Simulation summary

antifluorite rubidium sulfide in Fm-3m | r2SCAN+rVV10 | magnetic moment: 0.00 μB/atom
pyrochlore lutetium stannate | r2SCAN+rVV10 | magnetic moment: 0.00 μB/atom